Computed values

PBEsol gives PtNiAl2 (#123) (ordered P4/mmm structure with 33% unlike-atom pairs) (remark: doubtful) an energy difference ΔE with respect to the Fm-3m ordered configuration of 23.85 meV per atom.
PBEsol predicts that HfCo2Sn (#131) has an energy difference ΔE with respect to the Fm-3m ordered configuration of 168.5 meV per atom.
r2SCAN gives HgSnBi2 (#123) (remark: doubtful) an energy difference ΔE with respect to the Fm-3m ordered configuration of -31.19 meV per atom.
r2SCAN predicts that FeZrF6 (#123) (ordered P4/mmm structure with 67% unlike-atom pairs) (remark: doubtful: the cells may be in different spin or electronic states, so their differences needn't come from the stated change) has an energy difference ΔE with respect to the Fm-3m ordered configuration of 10.95 meV per atom.
HSE06 gives Pb2AlTaO6 (#123) (ordered P4/mmm structure with 33% unlike-atom pairs) an energy difference ΔE with respect to the Fm-3m ordered configuration of 7.417 meV per atom.
r2SCAN50 gives Cs2KTbCl6 (#123) (ordered P4/mmm structure with 67% unlike-atom pairs) (remark: doubtful: it includes the strain energy of another functional's geometry) an energy difference ΔE with respect to the Fm-3m ordered configuration of 373.5 meV per atom.
LDA gives Ba2CoOsO6 (#123) (ordered P4/mmm structure with 33% unlike-atom pairs) (remark: doubtful: it includes the strain energy of another functional's geometry) an energy difference ΔE with respect to the Fm-3m ordered configuration of 26.06 meV per atom.
HSEsol gives K2ZrTaN6 (P4/mmm) (P4/mmm order with 67% unlike pairs) (remark: doubtful: it includes the strain energy of another functional's geometry) an energy difference ΔE with respect to the Fm-3m ordered configuration of 11.88 meV per atom.
r2SCAN predicts that MgZrNi2 (#131) (remark: doubtful) has an energy difference ΔE with respect to the Fm-3m ordered configuration of 65.89 meV per atom.
r2SCAN gives MgSnF6 (#123) (ordered P4/mmm structure with 67% unlike-atom pairs) an energy difference ΔE with respect to the Fm-3m ordered configuration of 85.73 meV per atom.
MS2 predicts that Sr2AgBi (#221) (remark: doubtful: it includes the strain energy of another functional's geometry) has an energy difference ΔE with respect to the Fm-3m ordered configuration of 71.42 meV per atom.
optB86b-vdW predicts that Cs2NaScCl6 (#123) (ordered P4/mmm structure with 67% unlike-atom pairs) (remark: doubtful: it includes the strain energy of another functional's geometry) has an energy difference ΔE with respect to the Fm-3m ordered configuration of 37.33 meV per atom.
RPA@r2SCAN predicts that ScAgIn2 (#123) (ordered P4/mmm structure with 67% unlike-atom pairs) (remark: doubtful: the cells may differ in a second way, such as a distortion that only some of them made, so their differences needn't come from the stated change) has an energy difference ΔE with respect to the Fm-3m ordered configuration of -124.6 meV per atom.
LDA predicts that Ba2ScBiO6 (#123) (ordered P4/mmm structure with 33% unlike-atom pairs) (remark: doubtful: it includes the strain energy of another functional's geometry) has an energy difference ΔE with respect to the Fm-3m ordered configuration of 71.86 meV per atom.
r2SCAN+rVV10 predicts that MgNi2Ga (#221) (remark: doubtful) has an energy difference ΔE with respect to the Fm-3m ordered configuration of 9.594 meV per atom.
MACE-MPA-0 (machine-learned potential) gives Ba2LuBiO6 (P4/mmm) (P4/mmm order with 33% unlike pairs) an energy difference ΔE with respect to the Fm-3m ordered configuration of 71.65 meV per atom.
PET-OMat-S+D3(BJ) (machine-learned potential) predicts that Ba2TiSnO6 (P4/mmm) (P4/mmm order with 67% unlike pairs) has an energy difference ΔE with respect to the Fm-3m ordered configuration of 8.150 meV per atom.
r2SCAN gives Ir2HgGa (#221) (remark: doubtful: two programs disagree under PBEsol) an energy difference ΔE with respect to the Fm-3m ordered configuration of -108.1 meV per atom.
OFR2 predicts that Na2ScRuO6 (#123) (ordered P4/mmm structure with 67% unlike-atom pairs) (remark: doubtful: it includes the strain energy of another functional's geometry) has an energy difference ΔE with respect to the Fm-3m ordered configuration of 63.44 meV per atom.
TPSS predicts that TaTiW2 (P4/mmm) (remark: doubtful: it includes the strain energy of another functional's geometry) has an energy difference ΔE with respect to the Fm-3m ordered configuration of 12.38 meV per atom.
LDA gives Co2FeSi (P42/mmc) (remark: doubtful: it includes the strain energy of another functional's geometry) an energy difference ΔE with respect to the Fm-3m ordered configuration of 51.19 meV per atom.
PET-OMat-S (machine-learned potential) predicts that NbRu2Al (P4/mmm) (P4/mmm order with 33% unlike pairs) has an energy difference ΔE with respect to the Fm-3m ordered configuration of 65.94 meV per atom.
PET-OMat-S (machine-learned potential) gives Ca6SnSiO2 (P4/mmm) (P4/mmm order with 67% unlike pairs) an energy difference ΔE with respect to the Fm-3m ordered configuration of -2.491 meV per atom.
PET-MAD-S 1.6 (machine-learned potential) predicts that Pt6AlIn (P4/mmm) (P4/mmm order with 67% unlike pairs) has an energy difference ΔE with respect to the Fm-3m ordered configuration of -11.34 meV per atom.
PET-OMat-S (machine-learned potential) gives Sr6AlGaO2 (#123) (ordered P4/mmm structure with 33% unlike-atom pairs) an energy difference ΔE with respect to the Fm-3m ordered configuration of 0.055 meV per atom.
r2SCAN gives HfAgF6 (#123) (ordered P4/mmm structure with 67% unlike-atom pairs) (remark: doubtful: it includes the strain energy of another functional's geometry) an energy difference ΔE with respect to the Fm-3m ordered configuration of -33.56 meV per atom.
r2SCAN+rVV10 gives TiCo2Ge (#221) (remark: doubtful: it includes the strain energy of another functional's geometry) an energy difference ΔE with respect to the Fm-3m ordered configuration of 193.0 meV per atom.
AM05 gives Cs2PbHgCl6 (#123) (ordered P4/mmm structure with 33% unlike-atom pairs) (remark: doubtful: it includes the strain energy of another functional's geometry) an energy difference ΔE with respect to the Fm-3m ordered configuration of 5.160 meV per atom.
r2SCAN gives Sr2HgSn (#221) (remark: doubtful) an energy difference ΔE with respect to the Fm-3m ordered configuration of 79.06 meV per atom.
MACE-MPA-0 (machine-learned potential) predicts that Ba2GdSbO6 (#123) (ordered P4/mmm structure with 67% unlike-atom pairs) has an energy difference ΔE with respect to the Fm-3m ordered configuration of 74.79 meV per atom.
HSE06 predicts that Ba2ScSnO6 (#123) (ordered P4/mmm structure with 67% unlike-atom pairs) (remark: doubtful: it includes the strain energy of another functional's geometry) has an energy difference ΔE with respect to the Fm-3m ordered configuration of 9.878 meV per atom.
HSEsol predicts that NiTaF6 (P4/mmm) (P4/mmm order with 33% unlike pairs) (remark: doubtful: it includes the strain energy of another functional's geometry) has an energy difference ΔE with respect to the Fm-3m ordered configuration of 213.9 meV per atom.